DFT results

DD-RSH-CAM gives P on Si's site in HfSiO4 (I41/amd) (remark: this charge state isn't settled) a distance between P and its nearest neighbor O in the +1 charge state of 1.52 Å, a displacement of P from the lattice site in charge state +1 of 0.00 Å, a distance between P and its nearest neighbor O in the -1 charge state of 1.55 Å, a displacement of P from the lattice site in charge state -1 of 1.10 Å, a distance between P and its nearest neighbor O in the -3 charge state of 1.67 Å and a displacement of P from the lattice site in charge state -3 of 0.90 Å.

r2SCAN gives P at an interstitial site in monoclinic Ga2O3 a distance between P and its nearest neighbor O in the +5 charge state of 1.52 Å, a distance between P and its nearest neighbor O in the +3 charge state of 1.55 Å, a distance between P and its nearest neighbor O in the +1 charge state of 1.55 Å and a distance between P and its nearest neighbor O in the -1 charge state of 1.56 Å.

DD-RSH-CAM gives P substituting for O in m-O2Zr (Wyckoff position 4e, coordinated by 3 Zr and 1 O at an average distance of 2.21 Å) a distance between P and its nearest neighbor O in the +5 charge state of 1.55 Å, a displacement of P from the lattice site in charge state +5 of 1.30 Å, a distance between P and its nearest neighbor O in the +3 charge state of 1.62 Å, a displacement of P from the lattice site in charge state +3 of 1.42 Å, a distance between P and its nearest neighbor O in the +1 charge state of 1.72 Å and a displacement of P from the lattice site in charge state +1 of 1.42 Å.

DD-RSH-CAM predicts that P substituting for Li in ferroelectric LiNbO3 has a distance between P and its nearest neighbor O in the +4 charge state of 1.70 Å, a displacement of P from the lattice site in charge state +4 of 0.28 Å, a distance between P and its nearest neighbor O in the +2 charge state of 1.62 Å, a displacement of P from the lattice site in charge state +2 of 0.56 Å, a distance between P and its nearest neighbor O in the +1 charge state of 1.63 Å and a displacement of P from the lattice site in charge state +1 of 0.56 Å.